Simulation summary

compound & symmetry & theory & volume [Å³/atom] \\
\hline
BaSrCoVO6 & F-43m & DFT-PBEsol & 11.1 \\
Y$_{2}$LaMg$_{2}$ & Cmcm & DFT-r2SCAN & 30.2 \\
Sr2CdBiSb & Cmc21 & MACE-MPA-0 (machine-learned potential) & 34.5 \\
chalcopyrite Ga$_{0.5}$Al$_{0.5}$As & - & PET-OMat-S+D3(BJ) (machine-learned potential) & 22.9 \\
Ni5S7O & Cm & DFT-PBEsol & 14.3 \\
Sn$_{2}$Rh$_{3}$Sc$_{2}$ & Cm & DFT-PBEsol & 17.9 \\
Ga$_{3}$AlAs$_{3}$Sb & Cm & DFT-HSE06 & 24.4 \\
Rb2PdH2 & I4/mmm & DFT-PBEsol & 22.8 \\
Li4Ba2SrCaBi4 & C2/m & DFT-r2SCAN & 30.4 \\
AlFeMn$_{2}$Nb$_{2}$ & Cmcm & DFT-r2SCAN & 14.0 \\
Sc4Mn4PbSi3 & I4mm & DFT-r2SCAN & 18.4 \\
Nb$_{9}$Te$_{4}$Se$_{2}$ & C2/m & rev-vdW-DF2 & 21.5 \\
Sc$_{5}$SiTe$_{4}$ & I4/m & DFT-r2SCAN & 24.7 \\
PdK$_{2}$H$_{6}$ & Fm-3m & LAK & 14.9 \\
RbLiH2Cl4 & I222 & PBEsol+D3 & 21.7 \\
SnHf$_{2}$S$_{5}$Se & Cm & r2SCAN+D3(BJ) & 23.3 \\